Calculated properties

Pt3Pd3Ge2Si in P-6 by GGA-PBEsol => E$_f$ -0.60 eV atom⁻¹
Cs3RbNi2O4 in Amm2 by BEEF-vdW => E$_f$ -1.22 eV atom⁻¹
LaTi$_2$Ir$_2$ in I4/mmm, tetragonal by vdW-DF2 => E$_f$ -0.93 eV atom⁻¹
Hg$_4$BeSeTe$_4$ in R3m, rhombohedral by r²SCAN => E$_f$ -0.20 eV atom⁻¹
Cd3Be2SSe4 in R3m by GGA-PBEsol => E$_f$ -0.58 eV atom⁻¹
LuScNb$_2$O$_8$ in Cm, monoclinic by GGA-PBEsol => E$_f$ -3.13 eV atom⁻¹
HfTiAl$_4$ in F-43m, cubic by MS-B86bl => E$_f$ -0.38 eV atom⁻¹
HfTaNi$_4$Si$_4$ in Cmmm, orthorhombic by DFT-LDA (remark: doubtful: it includes the strain energy of another functional's geometry) => E$_f$ -0.70 eV atom⁻¹
Sc$_2$Sb$_2$S$_3$Te$_3$ in R-3m, rhombohedral by rVV10 => E$_f$ -0.97 eV atom⁻¹
W$_4$Pt in R-3m, rhombohedral by HSE (remark: doubtful: it includes the strain energy of another functional's geometry) => E$_f$ 0.18 eV atom⁻¹
Cs5HBr3F in Cm by PBEsol+D3(BJ) => E$_f$ -2.01 eV atom⁻¹
HfZrMoIr in P4mm by SCAN (remark: doubtful: it includes the strain energy of another functional's geometry) => E$_f$ -0.60 eV atom⁻¹